Compound  Space group  Case  observed  Theory  Remark  Result
Ti7V  P-6m2  +2% biaxial strain in the (0001) plane  -  PBEsol  -  calculated band-gap energy 0.00 eV
Nb$_{2}$CN  R$\bar{3}$m  (0001) biaxial strain, ε = -0.75%  -  PBEsol  -  cell parameter a 3.097 Å; c-axis length 61.65 Å; crystallographic density D$_{x}$ 8.241 g/cc; mean nearest-neighbour distance 2.189 Å; minimum distance from C to its nearest neighbors 2.184 Å; longest C–X distance (X = first-shell neighbor) 2.221 Å
SrCu$_{2}$Sb$_{2}$  P$\bar{4}$m2  -  -  MACE-MPA-0 (machine-learned potential)  -  formation energy from the elements -0.07 eV per atom
hexagonal dinickel silicide  -  -  -  vdW-DF-cx  -  near-Fermi-level density of states (DOS, window half-width ≈ 0.2 eV) 0.570 states/eV per atom
4H-ZnS  P63mc  started as P63mc (form 1)  ZnS (phase not stated): formation enthalpy -206 kJ/mol (298 K)  PET-OMAD-S (machine-learned potential)  -  formation energy from the elements -0.83 eV per atom
wurtzite GaSb  P63mc  -  -  PET-OMat-S (machine-learned potential)  -  V/N 30.0 Å^3/atom
Mn$_{3}$PO$_{7}$  R3m  -  -  r²SCAN  -  near-Fermi-level density of states (DOS, window half-width ≈ 0.4 eV) 0.292 states/eV per atom; spin polarization around the Fermi energy 100 %; largest local spin magnetic moment μ$_{spin}$ 3.259 Bohr magnetons
InBN$_{2}$  P3m1  -  -  PBEsol  -  V/N 10.4 Å^3/atom
Zr2GeSiO8  I-4  +1.6% uniaxial strain along [100], other dimensions held  -  HSE06@PBE  -  calculated band-gap energy 5.87 eV
wurtzite cadmium selenide  -  -  -  PET-OMat-S+D3(BJ) (machine-learned potential)  without LO-TO splitting  highest optical phonon frequency at Γ 186 cm^-1
MgCd$_{2}$STe$_{2}$  Imm2  (100) biaxial strain, ε = +1%  -  PBE  -  lowest optical-branch frequency at the BZ center (negative for an imaginary mode) 34.62 cm^-1
R8 Si  R-3  at 7.5 GPa  -  PBE  -  ΔV/V$_{0}$ -7.672 %